| compound | space group | case | method | remark | result |
|---|---|---|---|---|---|
| lone Pd ad-atom on Pt(100) | - | - | transition-state theory on RPBE with r²SCAN+rVV10's prefactor | the same calculation in r2SCAN+rVV10 missed its lab check on barriers; the prefactor is assumed, and may be tenfold off | surface exchange rate per path for the adatom at 25 °C 180 s⁻¹; surface exchange rate per path for the adatom at 100 °C 20000 s⁻¹; surface exchange rate per path for the adatom at 250 °C 4.3e+06 s⁻¹; surface exchange rate per path for the adatom at 400 °C 8.3e+07 s⁻¹ |
| H⁺ release from aqueous [Co(C2O4)(H2O)4]⁺ to form dissolved [Co(C2O4)(OH)(H2O)3] | - | ligand, in any protonation state: oxalate | ωB97M-V/C-PCM//B3LYP-D4 with no outer waters and a literature proton hydration energy | the same calculation in ωB97M-V/SMD missed its lab check | pK_a at 25 °C -5.1 |
| amorphous multicomponent oxide with In, Ga and Zn cations in a mole ratio of 5:1:3 | - | O atom (bonded to 2 In and 2 Zn; 3.09 Å from the defect) at interstitial H (charge -1; as H on metal; nearest metals In at 1.8 Å, In at 1.9 Å, Zn at 2.7 Å, Zn at 3.4 Å and In at 3.4 Å) | LAK on r²SCAN geometries | such values missed their lab check; a learned potential made the glass; usually not the lowest form at this charge; includes a lasting rearrangement of the glass | ¹⁷O quadrupole coupling C_Q (eQV_zz/h) 2.63 MHz |
| reaction Co(EtCp)2(g) + AlH(CH3)2(g) → CoAl(s) + 2 cyclo[C(CHCH3)CHCHCHCH](g) + 1/2 H2(g) + 2 CH4(g) | - | - | ωB97M-V with measured sublimation enthalpies and rev-vdW-DF2's formation energy of the solid | this method missed its lab check | ΔH_298K for the reaction -1.10 eV |
| initially clean amorphous HfO2 in which O is replaced by 2 F, 10.0 per square nanometre | - | recoil ejection of HfF from the surface, 18.36 eV recoil along the outward surface normal applied to HfF as a unit, bridging ligands included, 3 Hf-O, 2 Hf-F and 1 F-Hf surface bonds, Hf 3.39 Å beneath the topmost atom, 1.19 nm² supercell, T = 0 K, single MD trajectory, fragment taken as the kicked atoms with any ligands carried along, less any that detached | r²SCAN molecular dynamics | may be off, as the trajectory didn't conserve energy well; a learned potential made the glass | retarding force on the leaving fragment at 330.32 fs -0.10 eV/Å; retarding force on the leaving fragment at 363.22 fs 1.61 eV/Å |
| HfZrO4 | Pc | Sc on Hf's site next to interstitial H, polar orthorhombic phase, Hf and Zr in alternate (001) planes, charge -1, spin 1/2, about C1 symmetry, nucleus: Zr with 7 O at 2.06 to 2.30 Å, with the most spin | r²SCAN on HSE06 geometries | this charge is never the stable one | atomic spin population (Voronoi partitioning) 0.322 electrons |
| diamond (carbon) | - | Se substitutional, charge state q = 0 | r²SCAN + T-matrix | not checked against measurements | frequency of the lowest phonon-scattering resonance, sharp or broad, determined from scattering phase shifts 6.9 THz |
| amorphous In-Ga oxide (In:Ga = 1:5) | - | O atom (bonded to 1 In and 2 Ga; 3.15 Å from the defect) at an O vacancy holding one H (charge +1; as H on metal; the missing O was bonded to 3 Ga; nearest metals Ga at 1.8 Å, Ga at 1.9 Å, Ga at 2.2 Å, Ga at 3.6 Å and Ga at 3.8 Å) | DFT-r2SCAN | such values missed their lab check; a learned potential made the glass | ¹⁷O quadrupole coupling C_Q (eQV_zz/h) 5.43 MHz; asymmetry parameter of the nuclear quadrupole interaction 0.59 |
| bixbyite diindium trioxide | - | complex of substitutional Hf on the In site and an O self-interstitial, charge 0, spin 1/2, on the In site with 6 O at a mean 2.19 Å, about C1 symmetry, nucleus: Hf with 7 O at 2.01 to 2.21 Å, part of the defect, 2.01 Å from the atom with the most spin | PBEsol on HSE06 geometries | this charge is never the stable one | atomic spin population (Voronoi partitioning) -0.014 electrons |
| Hf0.5Zr0.5O2 in the orthorhombic Pbcn structure with 6.25% Mg and 12.5% Ta substitution on the cation sublattice | - | relaxed lattice parameters and positions (zero stress), one Hf13Zr13Ta4Mg2O64 SQS, no configurational averaging | r²SCAN+rVV10 | not checked against measurements | energy referenced to the polar Pca21 structure 55.9 meV per formula unit |
| Si surface vacancy on MoSi2(112) (C11b, Si-terminated) | - | surface atoms displaced to the lowest-energy structure found in the as-cut cell | RPBE + transition-state theory with r²SCAN vibrations | the same calculation in r2SCAN missed its lab check on pure metals' adatoms; may depend on the cell's size; this form of the face wouldn't be stable in equilibrium; may not be converged with the cell's size | log10 of the surface mass-transport diffusivity δD (cm³/s) at 100 °C along [11-1], stoichiometric crystal -32.0; log10 of the surface mass-transport diffusivity δD (cm³/s) at 300 °C along [11-1], stoichiometric crystal -23.9; log10 of the surface mass-transport diffusivity δD (cm³/s) at 400 °C along [11-1], stoichiometric crystal -21.7 |
| gaseous TeEt2 | - | name: diethyltellurium | G0W0@ωB97X-D3(BJ)//ωB97X-D3(BJ) | not checked against measurements | electron binding energy of occupied level 8, numbered downward from the highest with degenerate levels taken together 15.9 eV; electron binding energy of occupied level 9, numbered downward from the highest with degenerate levels taken together 17.8 eV; electron binding energy of occupied level 10, numbered downward from the highest with degenerate levels taken together 20.5 eV; electron binding energy of occupied level 11, numbered downward from the highest with degenerate levels taken together 20.9 eV; electron binding energy of occupied level 12, numbered downward from the highest with degenerate levels taken together 24.1 eV; electron binding energy of occupied level 13, numbered downward from the highest with degenerate levels taken together 24.6 eV |
| CuAu-I ordered In0.5Ga0.5As | - | complex of substitutional Te on the As site and an As vacancy, alternating In and Ga (001) planes (real alloy largely random), charge state +2 | DFT-r2SCAN | - | q_Bader(Ga) for one atom 3.7 Å from the defect center 0.60 e; average partial charge from Bader analysis of 2 arsenic atoms 4.6 Å away from the defect center -0.69 e; q_Bader(Ga) for one atom 4.7 Å from the defect center 0.67 e; q_Bader(Ga) for one atom 4.9 Å from the defect center 0.61 e; q_Bader(As) for one atom 5.3 Å from the defect center -0.66 e; average partial charge from Bader analysis of 2 arsenic atoms 5.4 Å away from the defect center -0.69 e |
| bare Nb(110) | - | etch step CH3F(g) → CH3 (on 3 Nb) + F (on 3 Nb) (CH3F breaking its C-F bond), 1.23 nm² cell | transition-state theory on rev-vdW-DF2//r²SCAN+rVV10 | not checked against measurements | lg(r/s⁻¹) per free surface site at 25 °C, starting from the gas at a pressure of 1 Torr 2.0; lg(r/s⁻¹) per free surface site at 250 °C, starting from the gas at a pressure of 1 Torr 2.7; lg(r/s⁻¹) per free surface site at 600 °C, starting from the gas at a pressure of 1 Torr 3.3; lg(k/s⁻¹) at 25 °C, reactant already adsorbed 7.3; lg(k/s⁻¹) at 250 °C, reactant already adsorbed 9.7; lg(k/s⁻¹) at 600 °C, reactant already adsorbed 11.0 |
| free-standing AlN (100) thin film of 6 cation layers (body-centred tetragonal, P42/mnm) | - | 3 H2O adsorbed per side per 33 Å², (2×1) surface unit cell, indices of the 5.3 × 5.3 × 3.1 Å bulk cell | LDA on r²SCAN+rVV10 geometries | the same calculation in r2SCAN+rVV10 missed its lab check | E_surf (mean of both faces, relative to the crystal and free H2O at 0 K) -2.11 J/m2; average adsorption energy E_ads per H2O molecule, referenced to the clean slab (negative if favourable) -2.646 eV |
| B-ditantalum pentoxide | C2/c, monoclinic | substitutional Re on the Ta site | DD-RSH-CAM | spin-orbit coupling matters here, and is left out; less sure for a partly filled d or f shell | (2-/-) level relative to the valence band maximum 5.02 eV; (2-/-) level's depth below the conduction band minimum 0.62 eV |
| amorphous InZnO_x (In/Zn = 1/2) | - | Zn atom (bonded to 3 O and 1 H; to 4 O without the defect; 1.69 Å from the defect) at an O vacancy holding one H (charge -1; as H on metal; the missing O was bonded to 4 Zn; nearest metals Zn at 1.8 Å, Zn at 1.8 Å, Zn at 2.0 Å, Zn at 2.1 Å and Zn at 2.9 Å) | DFT-r2SCAN | not checked against measurements; a learned potential made the glass; it may ionize in a larger cell; metals trap two of the electrons, and in HSE06 such forms are almost never as stable as charge +1; without the cell's charged background, about 0.2 eV higher per unit of positive charge; with the core hole its sign may differ | initial-state Zn 1s core-level binding energy shift relative to the Zn average in the defect-free film 0.73 eV; Zn 1s binding energy shift in the initial-state approximation, relative to the same atom without the defect 0.61 eV |
| N_O near the a-Al2O3/a-InGa3Zn2O8 interface | - | 1.2 Å into the amorphous Al2O3 from interface 1, at a site bonded to 2 Al + 1 Ga, Fermi level at the VBM of amorphous InGa3Zn2O8, against N2 molecules and O2 molecules | DFT-HSE06 | one site in one model; includes a wider rearrangement of the stack; not checked against measurements | defect formation energy in charge state +3 0.42 eV |
| aqueous conversion of [Zr(H3SiO4)2(OH)3(H2O)]⁻ (distorted octahedral, singlet, ligand bound by 2 O, protonated at O ×6) to [Zr(H2SiO4)(H3SiO4)(OH)2(H2O)2]⁻ (octahedral, singlet, ligand bound by 2 O, protonated at O ×5) | - | balanced by liquid water; ligand, in any protonation state: silicate | ωB97M-V/SMD//B3LYP-D4 with no outer waters | not checked against measurements | standard Gibbs free energy change at 25 °C 22.3 kJ mol⁻¹ |
| hafnium(IV) silicate | I41/amd, tetragonal | complex of substitutional F on the O site and substitutional Y on the Hf site, defect charge 0, Cs point symmetry | DFT-r2SCAN | - | F–Si bond length at the defect 1.653 Å; total spin magnetic moment 0 μ_B |
| diamond cubic elemental silicon | Fd-3m, cubic | complex of a Bi substitutional and a C substitutional, charge 0, spin 1/2, about C3v symmetry, nucleus: Bi with 1 C at 2.60 Å and 3 Si at 2.65 Å, part of the defect, 2.6 Å from the atom with the most spin | DD-PBE0 on HSE06 geometries | the isotropic part lacks core polarization | isotropic hyperfine constant a_iso of bismuth-209 6531 MHz; anisotropic ²⁰⁹Bi hyperfine constant b (A∥ = a + 2b) 33.9 MHz |
| the gas-phase ligand exchange RuOF4 + SiH2Cl2 → RuH(O)F3 + SiHCl2F | - | - | transition-state theory with Eckart tunneling on PW6B95-D3(BJ)//ωB97X-D3(BJ) | not checked against measurements | log₁₀[k∞(100 °C)/(cm³ molec⁻¹ s⁻¹)] -21.0; log₁₀[k∞(200 °C)/(cm³ molec⁻¹ s⁻¹)] -19.7; log₁₀[k∞(300 °C)/(cm³ molec⁻¹ s⁻¹)] -18.8; log₁₀[k∞(400 °C)/(cm³ molec⁻¹ s⁻¹)] -18.2 |
| monoclinic ZrO2 | P21/c | Si on Zr's site next to interstitial H, charge 0, spin 1/2, about C1 symmetry, nucleus: O with 1 Si at 1.66 Å and 2 Zr at 2.15 to 2.20 Å, 1.66 Å from the atom with the most spin | r²SCAN on HSE06 geometries | this charge is never the stable one; in a test radical the isotropic part was over 25% off the all-electron value | ¹⁷O A_iso -58.0 MHz; anisotropic ¹⁷O hyperfine coupling constant b (A∥ = a + 2b) -13.1 MHz |
| amorphous multicomponent oxide with In, Ga and Zn cations in a mole ratio of 2:1:3 | - | O atom (neighbours Ga at 1.93 Å (which has 5 O), Zn at 1.96 Å (4 O), Zn at 2.07 Å (5 O), In at 2.30 Å (6 O)), undefected host, quenched structure no. 5, broadening width 1 eV, energies corrected to reproduce the experimental peak in ZnO | r²SCAN with half a core hole | not checked against measurements; a learned potential made the glass | absolute height of the 1st of 4 peaks in the oxygen K-edge absorption spectrum 1.03 Mb; O K-edge XANES peak height (absolute cross section, 2nd of 4 peaks) 0.95 Mb; σ_peak (O K-edge XAS, peak 3 of 4) 0.85 Mb; O K-edge absorption cross section at the 4th of 4 peaks 0.59 Mb |
| Si3N4(0001) (β phase) covered by NH2 at 6.0 per nm² and NH at 6.0 per nm² | - | etch step (*N)2(*NH)SiF + HF(g) + H2O(g) → (*N)2SiF2···*NH2 + H2O(g) (HF adding across the Si-N back bond (to *NH), with H2O as the proton's relay), surface unit cell of 1.50 nm² | transition-state theory on rev-vdW-DF2//r²SCAN+rVV10 | r2SCAN+rVV10 missed its lab check on barriers; a lower path may exist | lg(k/s⁻¹) at 25 °C, reactant already adsorbed -9.9; lg(k/s⁻¹) at 250 °C, reactant already adsorbed -0.4; lg(k/s⁻¹) at 600 °C, reactant already adsorbed 4.7 |
| 4H-SiC (P63mc) with Ti on 1.56% of the C sites (7.6×10²⁰ cm⁻³) | - | periodic array of neutral dopants, site beside 4 Si (quasi-cubic), at the undoped r2SCAN lattice, site symmetry m, no spin-orbit coupling | HSE06 on r²SCAN geometries | not checked against measurements | free carriers per dopant in the host bands 0.00; computed EC − EV of the undoped host 3.136 eV |
| bare α-quartz SiO2(0001) surface, dangling bonds closed by siloxane bridges | - | band of the antisymmetric C-H stretch of CH3 bonded to N (the lower in wavenumber of 2 such; 2 modes per cell) at the reacting site after the step SiMe3(NMe2) → SiMe3* + NMe2*, 1.4 nm² supercell | r²SCAN+rVV10 | such values missed their lab check in r2SCAN+rVV10; the product may have lower forms | lower end of the band's harmonic frequency range 3024 cm⁻¹; highest harmonic frequency in the band 3031 cm⁻¹ |
| amorphous multicomponent oxide with In, Ga and Zn cations in a mole ratio of 4:2:3 | - | O atom (neighbours Ga at 1.91 Å (which has 4 O), Zn at 2.03 Å (4 O), In at 2.11 Å (4 O), In at 2.22 Å (5 O); 2.43 Å from the defect) at an O vacancy (charge +2; the missing O was bonded to 2 In, 1 Ga and 1 Zn; nearest metals In at 2.0 Å, Zn at 2.3 Å, Ga at 2.3 Å, In at 2.7 Å and In at 3.4 Å), spectrum broadened by 1 eV, photon energies calibrated using the experimental ZnO peak | r²SCAN with a full core hole | such values missed their lab check; a learned potential made the glass; the structure isn't a minimum in HSE06 | leading-edge position of the O K-edge XAS at σ_abs = 0.25 Mb 532.20 eV; center of mass of the O K-edge XAS spectrum between 528 and 548 eV 538.55 eV; E_peak (O K-edge XAS, peak 1 of 4) 533.7 eV; absorption peak position E_peak at the O K edge (peak 2 of 4) 535.3 eV; energy of the 3rd of 4 peaks in the O K-edge XAS spectrum 536.6 eV; O K-edge XAS peak position (4th of 4 peaks) 542.6 eV |
| N* on Si-terminated CoSi2(111) pre-covered with 9.9 N nm⁻² | - | 1.12 nm² surface supercell | rev-vdW-DF2 | this method missed its lab check on clean surfaces; the surface itself rearranges; the layer rearranges into a higher form than its reference, and a lower one may exist; may include a further rebuilding of the surface | formation energy referenced to gas-phase NH3 and H2 0.20 eV; ΔΔE_ads vs. clean surface (positive = weaker binding) -1.04 eV |
| Mn4 cluster adsorbed on clean RuAl(110) | - | without surface reaction | RPBE | the same calculation in r2SCAN+rVV10 missed its lab check; a larger cell may hold a lower, longer shape | energy of the non-flat (heaped or upright) geometry referenced to the flat-lying geometry 1.53 eV |
| Si diffusion along the coherent interface of Rh(111) with Ru(0001) | - | 1:1 lattice match, 0° rotation, strains of -0.6% and -0.6% in Ru | DFT-PBEsol | the same calculation in r2SCAN missed its lab check; an idealized interface | diffusion barrier of the Si_RhV_Rh pair along [-101] 1.19 eV; diffusion barrier of the Si_RhV_Rh pair along [1-21] 1.19 eV |
| Sb6 cluster adsorbed on clean MgO(100) | - | lowest-energy structure found, unreacted with the surface | DFT-PBEsol | the same calculation in r2SCAN+rVV10 missed its lab check; a cluster changed between flat and heaped in this method; the flat form isn't level | binding energy per atom relative to isolated adatoms (positive = bound) 1.91 eV; E_detach (one atom to an isolated adatom) 2.52 eV; cluster binding energy per atom with respect to atoms in vacuum (> 0 if bound) 2.68 eV; binding energy relative to separate adsorbed clusters of 4 and 2 atoms (positive if bound) 1.13 eV; binding energy relative to separate adsorbed clusters of 3 and 3 atoms (positive if bound) 1.89 eV |